Computed values

Q: What does BEEF-vdW on rescaled rev-vdW-DF2 geometries give for Ru in place of one Si atom 0.3 Å below the Ni/Si-terminated NiSi(111) surface (axes b < a < c, Ru relaxes off the site) (remark: the same calculation in rev-vdW-DF2 missed its lab check on pure metals; a host atom moved far off its site)?
A: The substitution energy (Ru taken from solid Ru, Si returned to solid Si) is 1.18 eV and the segregation energy (from the like site 4.9 Å deep, negative if this site is favored) is -0.98 eV.

Q: What does rev-vdW-DF2 give for C_Ta in ε-TaN(10-11) (N termination, site depth 0.9 Å) (relaxed C position: off-site) (remark: this method missed its lab check on pure metals; a host atom moved far off its site)?
A: The substitution energy (C taken from gaseous CH4 minus 2 H2, Ta returned to solid Ta) is 4.25 eV and the segregation energy (from the like site 3.3 Å deep, negative if this site is favored) is -2.35 eV.

Task: estimate the RPBE on rescaled rev-vdW-DF2 geometries result for P in place of one W atom 4.4 Å below the W(110) surface (remark: the same calculation in rev-vdW-DF2 missed its lab check on pure metals).
Answer: substitution energy (P taken from gaseous PH3 minus 3/2 H2, W returned to solid W) 1.48 eV

Q: What does DFT-r2SCAN give for substitutional Cu on the Ta site in amorphous Cu50Ta50 (average over sites) (remark: not checked against measurements; a learned potential made the glass; only 2 sites gave a value)?
A: The substitution energy (against bulk Cu and bulk Ta) is 0.53 eV.

Task: estimate the BEEF-vdW on rescaled rev-vdW-DF2 geometries result for As in place of one Rh atom 2.3 Å below the Al/Rh-terminated RhAl(110) surface (remark: the same calculation in rev-vdW-DF2 missed its lab check on pure metals; metastable, as a structure with a displaced host atom lies lower).
Answer: substitution energy (As taken from gaseous AsH3 minus 3/2 H2, Rh returned to solid Rh) 2.45 eV and segregation energy (from the like site 4.3 Å deep, negative if this site is favored) -0.72 eV

Q: What does RPBE on rescaled rev-vdW-DF2 geometries give for C in place of one Mo atom 4.4 Å below the Mo(110) surface (C relaxes off the site) (remark: the same calculation in rev-vdW-DF2 missed its lab check on pure metals)?
A: The substitution energy (C taken from gaseous CH4 minus 2 H2, Mo returned to solid Mo) is 3.96 eV.

Task: estimate the BEEF-vdW on rescaled rev-vdW-DF2 geometries result for the TaSi2(10-12) slab with one S atom substituted at the Ta site 1.2 Å below its Si-terminated surface (relaxed S position: off-site) (remark: the same calculation in rev-vdW-DF2 missed its lab check on pure metals; metastable, as the impurity lies lower away from the site).
Answer: substitution energy (S taken from gaseous H2S minus H2, Ta returned to solid Ta) 1.49 eV and segregation energy (from the like site 4.2 Å deep, negative if this site is favored) -2.80 eV

Task: estimate the RPBE on rescaled rev-vdW-DF2 geometries result for Ag in place of one Co atom 4.0 Å below the ferromagnetic Co(0001) surface (remark: the same calculation in rev-vdW-DF2 missed its lab check on pure metals).
Answer: substitution energy (Ag taken from solid Ag, Co returned to ferromagnetic solid Co) 1.59 eV

Q: What does RPBE on rescaled rev-vdW-DF2 geometries give for P in place of one Zr atom 4.6 Å below the Si-terminated ZrSi2(021) surface (axes c < a < b, P relaxes off the site) (remark: the same calculation in rev-vdW-DF2 missed its lab check on pure metals; metastable, as a structure with a displaced host atom lies lower)?
A: The substitution energy (P taken from gaseous PH3 minus 3/2 H2, Zr returned to solid Zr) is 4.12 eV.

Q: What does RPBE on rescaled rev-vdW-DF2 geometries give for stepped Ru(10-15) with one Ru atom at a depth of 3.9 Å replaced by Br (remark: the same calculation in rev-vdW-DF2 missed its lab check on pure metals)?
A: The substitution energy (Br taken from gaseous HBr minus ½ H2, Ru returned to solid Ru) is 4.67 eV.

Q: What does RPBE on rescaled rev-vdW-DF2 geometries give for one bromine atom incorporated on the aluminum sublattice of NiAl at 2.1 Å below the Al/Ni-terminated (110) face (remark: the same calculation in rev-vdW-DF2 missed its lab check on pure metals)?
A: The substitution energy (Br taken from gaseous HBr minus ½ H2, Al returned to solid Al) is 4.68 eV and the segregation energy (from the like site 4.2 Å deep, negative if this site is favored) is -0.09 eV.

Task: estimate the rev-vdW-DF2 result for the NbSi2(10-12) slab with one Mg atom substituted at the Nb site 0.7 Å below its Si-terminated surface (remark: this method missed its lab check on pure metals).
Answer: substitution energy (Mg taken from solid Mg, Nb returned to solid Nb) 0.90 eV and segregation energy (from the like site 4.1 Å deep, negative if this site is favored) -1.93 eV